DFT results

At the r2SCAN+D3(BJ) level, WReS$_{3}$Se [Cm] shows an atomic volume of 18.5 Å^3/atom. According to MACE-MPA-0+D3(BJ) (machine-learned potential), Li4Sn2S5O [Cm] has an atomic volume of 19.5 Å^3/atom. According to DFT-r2SCAN, CuIrPt$_{2}$Ni$_{4}$Al$_{8}$ [C2/m] has an atomic volume of 12.9 Å^3/atom. According to HISS, TiV5 [P2/m] (remark: doubtful: it relaxed to a cell whose proportions differ from the given one's by over 8%) has an atomic volume of 13.6 Å^3/atom.